Compound & Space group & System & Theory & Result \\
\hline
Pt5Cu & P-62m & - & MACE-MPA-0 (machine-learned potential) & mean atomic volume 15.2 Å³ per atom \\
SnHfMoS$_6$ & P3m1, #156 & under 2 GPa pressure & r2SCAN+rVV10 & dilatation ΔV/V -4.781 % \\
Fe$_2$PtNi$_3$ & R$\bar{3}$m, #166 & - & MACE-MPA-0 (machine-learned potential) & second-order elastic constant C$_{44}$ 60.65 GPa; ν (Hill average) 0.334; longitudinal acoustic velocity (polycrystalline average) 5.157 km/s; S-wave velocity of the polycrystalline material 2.576 km/s; θ$_D$ from elastic constants 374.5 K \\
CdHfO3 & R-3 & - & HSE & ΔE$_f$ -2.67 eV atom⁻¹ \\